Calculated properties

A C atom (bonded to O and Co; one of 2 alike) of intact adsorbed CoCp(CO)2 on hydroxylated monoclinic ZrO2(-111) surface (4.5 bridging OH/nm²) (coverage 0.75 per nm²) was studied in HSE06 ΔSCF on r²SCAN+rVV10 geometries (remark: not checked against measurements; less sure, as electrons probably drifted into a level that the hole pulls down), where its core-level C 1s binding-energy shift (relative to C bonded to O and Co in gaseous CoCp(CO)2) equals -0.41 eV.
P_Si–V_Si in zinc blende SiGe (an ordered alloy, net spin 1 μB at charge 0 and 2 μB at charge -1) was studied in HISS (remark: the spin is unsure; the same atoms are lower as another defect; this method missed its lab check), where its transition level above valence band (0/-1) equals 0.72 eV and its transition level below conduction band (0/-1) equals 0.63 eV.
Within HSE06 on r²SCAN geometries, an O atom (bonded to 1 In and 2 Ga; 2.93 Å from the defect) at an O vacancy with one H 4.4 Å away (charge +1; as H on metal; the missing O was bonded to 1 In and 2 Ga; the metals nearest to the vacant site are Ga at 2.1 Å, Ga at 2.5 Å, In at 2.7 Å, In at 3.1 Å and Ga at 3.2 Å) in amorphous InGaO_x (In/Ga = 2/1) (remark: such values missed their lab check; a learned potential made the glass) is found to have a quadrupole coupling C_Q of ¹⁷O of 7.10 MHz.
S_O–Zn_Ga in monoclinic gallium oxide (charge +1, on the O site with 3 Ga at 1.84 to 1.94 Å and the Ga site with 6 O at 1.94 to 2.07 Å, atom: S with 1 O at 1.71 Å, 2 Ga at 2.24 to 2.38 Å and 1 Zn at 2.65 Å, part of the defect) was studied in r²SCAN, where its Bader charge of S (ground state) equals -0.06 e.
aqueous H2O2/F⁻ oxidation of the Si-Ge bond in a SiH(GeH3)2-GeH3 cluster representing SiGe (3 further explicit waters, etchant at 1 mol/L, its parts already together, multistep oxidation) was studied in r²SCAN-D4/SMD//B3LYP-D4 (remark: this method missed its lab check; the change with temperature is unreliable; ωB97M-V's barriers for Ge and SiGe are far above those from measured etch rates), where its log10 of the Eyring rate per bond in s⁻¹ (80 °C, 1 mol/L of preassociated etchant) equals 0.8.
The reaction Al* + 3 F* + 2 HI(g) → Al vacancy + AlFI2(g) + 2 HF(g) at a top Al atom (originally bonded to 6 F) on α-AlF3(01-12) at its sixfold site (1.92 nm² cell) was studied in rev-vdW-DF2//r²SCAN+rVV10 (remark: r2SCAN+rVV10 missed its lab check on which materials etch), where its overall reaction energy per atom removed equals 5.50 eV.
Within r²SCAN, Ge_La–H_i in A-type lanthanum oxide (charge +2, atom: O with 5 La at 2.40 to 2.81 Å, 3.6 Å from the defect) is found to have a Bader charge of O (ground state) of -1.40 e and a change in the Bader charge of O (from the perfect crystal) of 0.04 e.
Interstitial N next to a vacancy of Zr in ZrSi (space group Cmcm) was studied in LAK + defect scattering theory (remark: not checked against measurements), where its residual resistivity in the dilute limit (averaged over directions) equals 77.7 μΩ cm per at.%.